Simulation summary

With r²SCAN, we obtain for YP5O14 (Pnma) a shear elastic modulus of 36.2 GPa, a tensile modulus of 93.0 GPa, a Poisson's ratio ν of 0.29, a density of 3.11 g cm⁻³, a bulk modulus (K) of 68.7 GPa and a universal anisotropy index A^U of 0.59.

Calculations on C4H6AgF6N2Sb (P21/c) with r²SCAN+rVV10 yield a nearest-neighbour C–H distance of 1.09 Å, a nearest-neighbour C–N distance of 1.15 Å, a nearest-neighbour Sb–F distance of 1.89 Å and a nearest-neighbour Ag–N distance of 2.08 Å.

Calculations on Ti2Pt8Ge (Immm) with r²SCAN yield a mean Bader effective charge QB of Ti of 1.69 e, a mean Bader effective charge QB of Pt of -0.53 e and a mean Bader effective charge QB of Ge of 0.86 e.

Calculations on Mg2In6Ga (C2/m) with r²SCAN yield a lightness (L*) of 96, an a* of 0.00, a b* of 0.00 and a CIELAB chroma of 0.00.

With r²SCAN, we obtain for U2Ru2Sn (P4/mbm) a Drude plasma frequency of 2.73 eV, an rms electron group velocity at EF of 2.47 ×10⁵ m/s, a ρ0λ product of 20.0 ×10⁻¹⁶ Ω m², a lowest free-carrier plasma energy of 2.59 eV, a maximum plasma frequency of 2.99 eV and a resistivity–mean free path product along the best axis of 14.3 ×10⁻¹⁶ Ω m².

Calculations on Mg15Zr (P-6m2) with r²SCAN yield an imaginary part of the interband dielectric function at 3 eV of 6.1 and an imaginary part of the interband dielectric function at 5 eV of 1.1.

Calculations on Ca3In4Sn (Cmcm) with r²SCAN yield a mean interband ε″ (800–2500 nm) of 25.

With r²SCAN, we obtain for Rb2Ni2PuS4 (C2/m) a size of the spin moment per nickel atom with spin-orbit interaction included of 1.05 Bohr magnetons, a size of the spin moment per plutonium atom with spin-orbit interaction included of 4.29 Bohr magnetons, a size of the spin moment per sulfur atom with spin-orbit interaction included of 0.12 Bohr magnetons and a total spin magnetization with SOC of 1.86 μB per formula unit.